First-principles data

Compound  System  Functional  Result
product complex of the gas-phase reaction Al(CH3CH(CH3)O)(CH3)2 + SiF(OSiH3)3 → Al(CH3CH(CH3)O)(CH3)F + Si(CH3)(OSiH3)3  singlet; second reactant: a molecular model of a fluoride; surface modeled: silica  ωB97X-D3(BJ)  Al–C distance (bond broken in the reaction) 4.16 Å; Al-C Mayer bond order (bond broken by the reaction) 0.00; Si–F distance (bond broken in the reaction) 3.42 Å; Si-F Mayer bond order (bond broken by the reaction) 0.00; d(Al–F) for the bond formed by the reaction 1.68 Å; bond order (Mayer) of the Al–F bond formed on going from reactants to products 1.02
transition state of the gas-phase ligand exchange Ru(C2H5)Cp(CO)2 + Al(CH3)3 → Ru(C2H5)(CH3)(CO)2 + Al(CH3)2Cp  step 1 of 2 on the singlet surface  ωB97X-V  d(Al–C) for the bond formed by the reaction 2.40 Å; bond order (Mayer) of the Al–C bond formed on going from reactants to products 0.33
gaseous AlMe2(iPr-amd)⁺  doublet, cation of: (N,N'-diisopropylacetamidinato)dimethylaluminium  ωB97X-D3(BJ)  Al–C interatomic distance (central atom to ligand) 1.935 Å; Al–N interatomic distance (central atom to ligand) 2.034 Å; carbon–aluminum–carbon angle 131 deg; smallest angle subtended at aluminum by its carbon and nitrogen neighbours 110 deg; largest C–Al–N bond angle 111 deg; nitrogen–aluminum–nitrogen angle 64 deg
intermediate of the gas-phase ligand exchange Ni(CH2CHCH2)Cp + Al(C2H5)3 → Ni(C2H5)Cp + Al(CH2CHCH2)(C2H5)2  singlet, with both the reactant and the product bonds  ωB97X-D3(BJ)  d(Al–C) for the bond formed by the reaction 2.01 Å; bond order (Mayer) of the Al–C bond formed on going from reactants to products 0.94
exchange reaction AlH(CH3)2(g) + TiCl4(g) → AlH(CH3)Cl(g) + Ti(CH3)Cl3(g)  -  ωB97X-D3(BJ)  length of the first reactant's aluminum–carbon bond undergoing reaction 1.95 Å; first-reactant Mayer bond order for the Al–C bond that undergoes reaction 1.06; atomic charge of Al in the first reactant from Hirshfeld population analysis 0.55 e; length of the titanium–chlorine bond that reacts in the second reactant 2.16 Å; Mayer bond order in reactant 2 of the Ti–Cl bond involved in the reaction 1.20; Hirshfeld partial charge on the Ti atom of the second reactant 0.42 e
the reactant complex of the gas-phase protolysis Al(CH3)3 + CH3CH2OH → Al(CH3CH2O)(CH3)2 + CH4  singlet  ωB97X-D3(BJ)  Al–C distance (bond broken in the reaction) 1.98 Å; Al-C Mayer bond order (bond broken by the reaction) 1.02; H–O distance (bond broken in the reaction) 0.97 Å; H-O Mayer bond order (bond broken by the reaction) 0.94; d(Al–O) for the bond formed by the reaction 2.01 Å; bond order (Mayer) of the Al–O bond formed on going from reactants to products 0.41
transition state of the gas-phase ligand exchange TiCpCl3 + Al(CH3)3 → Ti(CH3)Cl3 + Al(CH3)2Cp  step 2 of 2 on the singlet surface  ωB97X-D3(BJ)  d(Al–C) for the bond formed by the reaction 2.03 Å; bond order (Mayer) of the Al–C bond formed on going from reactants to products 1.01
the gas-phase protolysis AlH(CH3)2 + CH3CH(CH3)OH → AlH(CH3CH(CH3)O)(CH3) + CH4  -  ωB97X-D3(BJ)  length of the first reactant's aluminum–carbon bond undergoing reaction 1.95 Å; first-reactant Mayer bond order for the Al–C bond that undergoes reaction 1.06; atomic charge of Al in the first reactant from Hirshfeld population analysis 0.55 e; length of the hydrogen–oxygen bond that reacts in the second reactant 0.96 Å; Mayer bond order in reactant 2 of the H–O bond involved in the reaction 0.98
reactant complex of the gas-phase ligand exchange Ti(N(CH3)2)3Cp + AlCl3 → Ti(N(CH3)2)3Cl + AlCpCl2  2S+1 = 1  ωB97X-D3(BJ)  d(Al–C) for the bond formed by the reaction 3.95 Å; bond order (Mayer) of the Al–C bond formed on going from reactants to products 0.00